compound; symmetry; case; theory; result; experiment
CoCuIn2; P-6m2; at 9 GPa; revPBE; "density of states within about 0.2 eV of the Fermi level 0.652 states/eV per atom; spin polarisation near the Fermi level -27.06 %; largest spin moment on one atom 0.733 μB"; -
monoclinic Cu3Au2Ag3Sn4; P2/m, #10; -; SevenNet-0 (machine-learned potential); formation energy 0.0 eV per atom; -
LaNdBi2; R-3m; -3% biaxial strain in the (0001) plane; PET-OMat-S (machine-learned potential); volume 35 Å³ per atom; -
Al4P3As; R3m; -2% uniaxial strain along [1-100]; GFN1-xTB (tight binding); volume 21 Å³ per atom; -
tetragonal tungstic oxide; P-421m, #113; -; DFT-PBEsol; calculated smallest direct gap 1.182 eV; WO3 (P21/c): smallest direct gap = 3.5 eV (direct optical gap, photoelectrochemical)
Sn2PbSi5; P-42m; on the lattice of Sn2GeSi5; DFT (r2SCAN); "elastic constant C33 139.1 GPa; elastic constant C44 57.11 GPa; Poisson's ratio (Hill average) 0.293; longitudinal speed of sound in a polycrystal 5.492 km/s; transverse speed of sound in a polycrystal 2.971 km/s; elastic Debye temperature 343.4 K"; -
rhombohedral La3ScO6; R3, #146; -; DFT-PBEsol; calculated smallest direct gap 4.238 eV; -
rhombohedral MoAg; R-3m, #166; -; MACE-MPA-0 (machine-learned potential); lowest optical phonon at the zone centre (negative if imaginary) 72.32 cm⁻¹; -
beta-TaNO; -; biaxially strained by -0.8% in the (010) plane; DFT-PBE; calculated band gap 1.7 eV; unstrained TaNO (P21/c): band gap = 2.5 eV (approximate value)
orthorhombic ZrTa2WC4; Cmmm, #65; biaxially strained by +3% in the (010) plane; DFT-PBE; "longest distance from C to its first shell of neighbours 2.369 Å; strain normal to the (010) plane -0.885 %"; -
monoclinic Hg4SeTe2S; Pm, #6; 62% unlike-species pairs, Pm ordering; Stillinger-Weber (force field); volume 30 Å³ per atom; -
cubic MoOs2Al; Fm-3m, #225; -; DFT (LDA); formation energy -0.1 eV per atom; -